{"compound": "(100)-oriented SnGaCu₂La surface", "space_group": "P4/nmm, no. 129", "system": "8.7 Å film", "method": "r2SCAN meta-GGA", "calculated band gap [eV]": 0.0}